Computed values

When the reaction [C5H13O2Si]* + Mo(cht)(CO)3 → [C5H13O2Si]Mo(cht)(CO)2* + CO (Mo(cht)(CO)3 = tricarbonyl(cycloheptatriene)molybdenum) at a full inhibitor layer of trimethoxy(propyl)silane (bound by Si(nPr)(OMe)3 + H* → SiC5H13O2* + CH4O; 2.8 per nm²) on a-SiO2 with an OH site density of 4.1 sites/nm² (1.45 nm² cell, gas at 10 Pa) is calculated with transition-state theory on ωB97M-V//r2SCAN+rVV10 (remark: not checked against measurements; an unconfirmed saddle; one patch of a glass that a learned potential made; the slab has a lower form; with estimated vibrations), the log10 of the net rate per site in s⁻¹ at 150 °C, for this reaction in the absence of competing ones is -13.4, the log10 of the net rate per site in s⁻¹ at 250 °C, for this reaction in the absence of competing ones is -11.1 and the log10 of the net rate per site in s⁻¹ at 350 °C, for this reaction in the absence of competing ones is -9.5.